Simulation summary

methylated amorphous SiO₂ with 2.8 Si-CH₃/nm² and 1.4 OH/nm² (model of SiOCH), reaction C-H* + RuO4 → C-(RuO4·H)* at a full inhibitor layer of octylphosphonic acid (bound by OctPO3H2 + OH* → PC8H18O3* + H2O; 0.7 per nm²), 1.45 nm² cell, gas at 10 Pa by transition-state theory on rev-vdW-DF2//r²SCAN+rVV10 (remark: not checked against measurements; an unconfirmed saddle; one patch of a glass that a learned potential made; the slab may have a lower form; with estimated vibrations) → log10(net TOF / s⁻¹) at 150 °C, without competing reactions -9.4, log10(net TOF / s⁻¹) at 250 °C, without competing reactions -7.7, log10(net TOF / s⁻¹) at 350 °C, without competing reactions -8.0